Within r²SCAN shifted to the HSE06 gap + spin-orbit coupling, Tl3SbBr6 [P4_2/m, No. 84] is found to have a refractive index at 589 nm (across c) of 2.72 and a refractive index at 589 nm (along c) of 2.65.
Within r²SCAN+rVV10 shifted to the HSE06 gap, Bi4Se3S3 [Pmc2_1, No. 26] is found to have a refractive index at 589 nm (along a) of 5.08, a refractive index at 589 nm (along b) of 5.06 and a refractive index at 589 nm (along c) of 4.49.
Within r²SCAN shifted to the HSE06 gap, Ca2BiAlO6 [P21/c] is found to have a refractive index at 589 nm (at 7° from c) of 2.12, a refractive index at 589 nm (along b) of 2.13 and a refractive index at 589 nm (nearly perpendicular to the bc plane) of 2.13.
Rb2IrF6 [P-3m1, No. 164] was studied in r²SCAN shifted to the HSE06 gap, where its refractive index at 589 nm (across c) equals 1.68 and its refractive index at 589 nm (along c) equals 1.58.
Rb2TcI4Cl2 [C2/m] was studied in r²SCAN+rVV10 shifted to the HSE06 gap, where its refractive index at 589 nm (nearly perpendicular to the bc plane) equals 2.17, its refractive index at 589 nm (at 9° from c) equals 2.67 and its refractive index at 589 nm (along b) equals 2.89.
Bi2Se3 [R-3c, No. 167] was studied in r²SCAN shifted to the HSE06 gap + spin-orbit coupling, where its refractive index at 589 nm (across c) equals 4.53 and its refractive index at 589 nm (along c) equals 4.35.
Within r²SCAN+U+rVV10 shifted to the HSE06 gap, Rb2LiVBr6 [C2/m] is found to have a refractive index at 589 nm (at 38° from a) of 1.89, a refractive index at 589 nm (at 13° from b) of 1.92 and a refractive index at 589 nm (at 36° from c) of 1.93.
Within r²SCAN shifted to the HSE06 gap + spin-orbit coupling, WMoTe4 [P-6m2, No. 187] is found to have a refractive index at 589 nm (across c) of 4.85 and a refractive index at 589 nm (along c) of 3.93.
K5CuO2(CO3) [Aem2] was studied in r²SCAN shifted to the HSE06 gap, where its refractive index at 589 nm (along a) equals 1.67, its refractive index at 589 nm (along b) equals 1.68 and its refractive index at 589 nm (along c) equals 1.65.
Within r²SCAN+rVV10 shifted to the HSE06 gap, NaPtI4 [C2/m, No. 12] is found to have a refractive index at 589 nm (at 33° from c) of 2.88, a refractive index at 589 nm (along b) of 3.40 and a refractive index at 589 nm (at 50° from a) of 3.74.
Na6OBr4 [R-3c, No. 167] was studied in r²SCAN shifted to the HSE06 gap, where its refractive index at 589 nm (across c) equals 1.69 and its refractive index at 589 nm (along c) equals 1.68.
Within r²SCAN+rVV10 shifted to the HSE06 gap, K5AgO2Se [P4/mmm, No. 123] is found to have a refractive index at 589 nm (across c) of 1.80 and a refractive index at 589 nm (along c) of 1.91.
Within r²SCAN shifted to the HSE06 gap, Ag2RhF5 [Cmcm, No. 63] is found to have a refractive index at 589 nm (along a) of 1.91, a refractive index at 589 nm (along b) of 1.83 and a refractive index at 589 nm (along c) of 1.79.
Within r²SCAN shifted to the HSE06 gap, Cu2Al6O5(BO3)4 [Cm, No. 8] is found to have a refractive index at 589 nm (along a) of 1.59, a refractive index at 589 nm (perpendicular to the ab plane) of 1.59 and a refractive index at 589 nm (along b) of 1.64.
Within r²SCAN+rVV10 shifted to the HSE06 gap, C15H17AuBrN5 [P-1, No. 2] is found to have a refractive index at 589 nm (at 38° from a) of 1.74, a refractive index at 589 nm (at 26° from b) of 1.80 and a refractive index at 589 nm (at 21° from c) of 1.90.
Within r²SCAN+rVV10 shifted to the HSE06 gap, C18H18Cu3N18Na2O6 [P-1, No. 2] is found to have a refractive index at 589 nm (at 50° from b) of 1.61, a refractive index at 589 nm (at 26° from a) of 2.07 and a refractive index at 589 nm (at 30° from c) of 2.27.